DFT results

At the harmonic transition-state theory on rev-vdW-DF2 level, the surface reaction H2O_ads → OH_ads + H_ads on Mo(321) with 1.2 × 10¹⁴ cm⁻² of preadsorbed C6H6 (cell cross-section 1.67 nm^2) (remark: this method missed its lab check on clean surfaces' barriers; any barrier to entering the layer is left out) shows a log10 of the reactive sticking probability at 300 °C, assuming no blocking by the layer of 0.0.
According to harmonic transition-state theory on rev-vdW-DF2, the reaction Rh(MeCp)(chd)* → Rh(chd)* + (MeCp)* on Rh(111) precovered with 10.2 H per nm² (1.57 nm² cell, chd: 1,3-cyclohexadiene) (remark: this method missed its lab check on clean surfaces' barriers; the path may rise further; any barrier to entering the layer is left out; only an estimate, as no saddle converged; may be too fast, as any rise to the separated fragments isn't counted) has a log10 of the reactive sticking probability at 300 °C, assuming no blocking by the layer of -0.1.